First-principles data

crystal  system  method  remark  shift of the electron barrier (positive if the effective work function rises) [eV]
O-substituted N site in an a-HfO2 stack with TiN(111) electrodes on both sides and 5.2 more O per square nanometre  1.1 Å inside the electrode from interface 1, at a site bonded to 6 Ti, 8.6×10¹³ per cm²  LAK  one site in one model; only its sign was checked against measurements  0.01
O on N's site in a stack of amorphous HfO2 between TaN(001) electrodes  4.5 Å inside the electrode from interface 1, at a site bonded to 6 Ta, 8.0×10¹³ per cm²  HSE06  one site in one model; only its sign was checked against measurements  0.02
Cl_O in a stack of (010)-oriented m-ZrO2 between (001)-oriented TiN electrodes with an O excess of 5.5 nm⁻²  2.1 Å from the electrode's outer plane at interface 1, at a site bonded to 1 Ti + 2 Zr, 9.2×10¹³ per cm²  HSE06  one site in one model; only its sign was checked against measurements  -0.06
Ti on Al's site in a stack of amorphous Al2O3 between Mo(110) electrodes  2.6 Å from the electrode's outer plane at interface 1, at a site bonded to 4 O, 8.9×10¹³ per cm²  r2SCAN  one site in one model; another form of the defect shifts it differently; only its sign was checked against measurements  -0.12
O vacancy in a stack of orthorhombic Hf0.5Zr0.5O2 between W(001) electrodes  4.1 Å from the electrode's outer plane at interface 1, in the orthorhombic Hf0.5Zr0.5O2, at a site bonded to 1 Hf + 2 Zr, 7.5×10¹³ per cm²  LAK  one site in one model; only its sign was checked against measurements  0.00
substitutional O_N in a TiN(111)/o-Hf0.5Zr0.5O2/TiN(111) stack  1.2 Å inside the electrode from interface 1, at a site bonded to 6 Ti, 6.3×10¹³ per cm²  HSE06  one site in one model; the oxide holds a little charge at the Fermi level; run without spin; only its sign was checked against measurements  0.01
Mo on Si's site in a stack of amorphous SiO2 between Mo(110) electrodes with 1.8 more O per nm²  2.4 Å from the electrode's outer plane at interface 1, at a site bonded to 4 O, 8.9×10¹³ per cm²  HSE06  one site in one model; includes another atom's leaving its site; includes a wider rearrangement of the stack; only its sign was checked against measurements  0.31
vacant O site in a stack of non-crystalline HfO2 between W(110) contacts  1.2 Å from the electrode's outer plane at interface 1, at a site bonded to 1 Hf + 3 W, 8.8×10¹³ per cm²  LAK  one site in one model; only its sign was checked against measurements  0.09
vacant O site in a stack of non-crystalline HfO2 between Ru(0001) contacts  3.3 Å from the electrode's outer plane at interface 1, in the amorphous HfO2, at a site bonded to 3 Hf, 10.5×10¹³ per cm²  r2SCAN  one site in one model; only its sign was checked against measurements  -0.39